## BaHfSn2O6 (space group P4mm)
OFR2 results
calculated band-gap energy: 2.60 eV

## Cs2AgRhF6 (space group Fm-3m)
HSE06 hybrid DFT results
calculated band-gap energy: 3.72 eV

## Rb2KCrI6 (space group P-3m1)
HSE06 hybrid DFT results
E_form: -1.30 eV/atom

## Co2CrGaO6 (space group R3), under biaxial strain of -1.6% in the (0001) plane
MACE-MPA-0 (machine-learned potential) results
strain energy Es: 4.860 meV atom⁻¹
average in-plane stress (tensile positive): -5.147 GPa

## SiSb4Se7 (space group P-3m1)
BEEF-vdW results
remark: without LO-TO splitting
highest Γ-point phonon frequency: 241 cm^-1

## Zn2CdTe3 (space group Cmc21)
GGA-PBEsol results
harmonic average of the effective mass of holes over crystal directions: 0.203 m₀

## MgAc2O4 (space group I4/mmm)
N12 results
remark: without LO-TO splitting
highest Γ-point phonon frequency: 655 cm^-1

## LiF2H (space group R-3m)
GW (G0W0 from PBE) results
calculated band-gap energy: 12.69 eV